Computed values

| compound | space group | case | method | remark | result |
|---|---|---|---|---|---|
| amorphous In-Ga-O with In:Ga = 2:1 | - | O atom (bonded to 3 In; 2.59 Å from the defect) at an O vacancy with one H 4.1 Å away (charge -1; as H on metal; the missing O was bonded to 1 In and 2 Ga; the metals nearest to the vacant site are In at 1.6 Å, In at 1.6 Å, In at 2.9 Å, In at 3.2 Å and Ga at 3.5 Å) | LAK on r2SCAN geometries | such values missed their lab check; a learned potential made the glass; metals trap two of the electrons, and in HSE06 such forms are almost never as stable as charge +1 | ¹⁷O C_Q 5.69 MHz |
| RhSi | Pnma | S_i migration, on the way S takes a site of Si and pushes that atom out, at the highest saddle for diffusion along [010], S next to 3 Si and 4 Rh, host Si displaced off the lattice sites | DFT-r2SCAN | - | shortest S-Si interatomic distance 2.16 angstrom; shortest S-Rh interatomic distance 2.27 angstrom; S offset from the closest perfect-lattice Si position (a vacancy) 1.38 angstrom; site-to-site distance d for the S jump 1.76 angstrom |
| pristine W(110) | - | one impact of a neutral 75 eV Ar atom, incident along the normal, aimed at a point 0.1 Å from the highest W atom, on a line that passes 0.10 Å from W at the top and 1.48 Å from W 2.1 Å below the top, slab at 0 K, depths below the host's highest atom, negative above it | r2SCAN molecular dynamics | one trajectory, not a mean | potential energy change at 673.2 fs 11.61 eV |
| ordered Hf0.5Zr0.5O2 | Pc | scandium-vacancy pair (Sc_Hf–Va_O), an ordered alloy, in its lowest form at each charge | DFT-HSE06 | the supercell may bias an open shell's anisotropy; not checked against measurements | defect level E(+1/0) − Ev, hydrostatic strain with ΔV/V₀ = -1.5% 4.062 eV; defect level E(+1/0) − Ev, hydrostatic strain with ΔV/V₀ = +1.5% 4.101 eV; (+1/0) charge transition level above the VBM at -2% biaxial strain in the (001) plane 4.080 eV; (+1/0) charge transition level above the VBM at +2% biaxial strain in the (001) plane 4.092 eV; defect level E(+1/0) − Ev, uniaxially stressed along [100] to -1% strain 4.067 eV; defect level E(+1/0) − Ev, uniaxially stressed along [100] to +1% strain 4.096 eV |
| monoclinic ZrO2 | - | carbon-germanium pair (C_O–Ge_Zr), in its lowest form at each charge | DD-r2SCAN | not checked against measurements | lowest eigenvalue of the elastic dipole tensor in charge state +2, with the Fermi level at the VBM (positive for lattice expansion) -5.8 eV; intermediate principal value of the elastic dipole tensor (positive = expansive) for charge state +2, Fermi level at the VBM 14.1 eV; elastic dipole tensor, max. principal value (q = +2, EF at VBM, > 0 for expansion) 16.5 eV |
| NiAl | Pm-3m | randomly placed Ta atoms on Al sites, 2.8 per 100 lattice sites, or 6% of the Al sites, begun with parallel moments | DFT-PBEsol | - | rms displacement u_rms of atoms from their lattice sites 0.03 angstrom; largest eigenvalue of the strain tensor relative to the volume-matched perfect crystal, in any cell, accurate to within 2 points 0.4 % |
| Ru(Me-amd)2(CO)2 adsorbed on Ru(10-15) precovered with 5.9 Si per nm² | - | 1.69 nm² cell, Me-amd: N,N'-dimethylacetamidinate | r2SCAN+rVV10//rev-vdW-DF2 | the same calculation in rev-vdW-DF2 missed its lab check on clean surfaces; an adsorbed state may be short-lived | surface binding energy of the adsorbate, Eb (negative if bound) -3.15 eV |
| CH3 adsorbed on Si-terminated IrSi(011) (axes b < a < c) precovered with 4.4 PF3 per nm² | - | 1.57 nm² cell | rev-vdW-DF2 | - | d_min(C–Si), adsorbate C to surface Si 1.89 angstrom; maximum C-H bond length within the adsorbate 1.10 angstrom |
| V2AlC | P63/mmc | Ga migration by the vacancy mechanism, on Al's site, paired with a vacancy of Al | DFT-r2SCAN | not checked against measurements; activation energies built on it missed their lab check | migration energy in the (001) plane 0.84 eV; energy of the highest solute–vacancy exchange transition state above the lowest-energy solute–vacancy pair 0.64 eV |
| reaction 3 MoO2Cl2(g) + 2 (CH3)2NNH2(g) → Mo(s) + 2 MoOCl3(g) + 4 CO(g) + 8 H2(g) + 2 N2(g) | - | - | ωB97M-V with measured sublimation enthalpies | this method missed its lab check | reaction enthalpy ΔH at T = 298 K 2.66 eV |
| a-In–Ga–Zn–O with cation ratio In:Ga:Zn = 3:1:1 | - | O atom (bonded to 1 In and 3 Zn; to 1 In and 2 Zn without the defect; 3.20 Å from the defect) at an O vacancy holding one H (charge -1; as H on metal; the missing O was bonded to 2 In and 2 Zn; nearest metals Zn at 1.7 Å, In at 2.2 Å, Zn at 2.3 Å, In at 2.6 Å and Zn at 3.7 Å) | DFT-r2SCAN | not checked against measurements; a learned potential made the glass; it may ionize in a larger cell; metals trap two of the electrons, and in HSE06 such forms are almost never as stable as charge +1; without the cell's charged background, about 0.2 eV higher per unit of positive charge; with the core hole its sign may differ | O 1s BE shift (initial state only) vs. mean O BE of the defect-free film -0.16 eV; initial-state O 1s core-level binding energy shift relative to the same atom in the defect-free structure 0.02 eV |
| α-cristobalite SiO2(101) with 4.9 Q3 silanols (single Si-OH) per nm² | - | reaction O-H* + VCp2 → O-V(C5H5)* + CpH (first ligand exchange), 1.63 nm² cell | rev-vdW-DF2//r2SCAN+rVV10 | r2SCAN+rVV10 missed its lab check on barriers; a second program differs on some of this step's energies | energy barrier measured from the adsorbed state 1.12 eV; ΔETS with reactants at infinite separation as reference 0.50 eV; reverse activation energy from the adsorbed products 0.85 eV; overall energy barrier including desorption (largest rise from any state to a later one) 1.52 eV |